DFT results

CuGeLiMgSTe3 in P1 by GW (G0W0 from r²SCAN) => computed smallest direct gap 1.497 eV, median optical excitation energy 5.015 eV
CaHf3O9Pb2 in Cmmm, at p = 1.5 GPa by evGW@r²SCAN => computed smallest direct gap 4.238 eV
Sn4GeSSe9 in Cm by rev-vdW-DF2 => computed smallest direct gap 0.352 eV
HgPb3S6Sn2 in C2/m by HSE => computed smallest direct gap 0.679 eV
HfO4Sn in I-4m2 by PBEsol+SOC => computed smallest direct gap 3.448 eV
C14H10Br2 in P21/c by HSE06+D3 => computed smallest direct gap 4.598 eV, orientationally averaged effective hole mass (harmonic average) 4.902 m0
Cd3ZnS3Te in P3m1 by SCAN (remark: doubtful: the gap is so narrow that the bands may be crossed or inverted) => computed smallest direct gap 0.088 eV
Br4C4S3 in P-1 by DD-RSH-CAM => computed smallest direct gap 2.957 eV
LiS3Ta in Pnma, +3% (010) biaxial strain, out-of-plane dimension fixed by r²SCAN => computed smallest direct gap 1.249 eV
GeMoSi in P3212 by B1WC => computed smallest direct gap 1.119 eV
Mo3Se4Te2 in P3m1, at p = 3 GPa by r²SCANh => computed smallest direct gap 1.380 eV
Ga3AlPAs3 in Pmm2 by r²SCAN => computed smallest direct gap 1.472 eV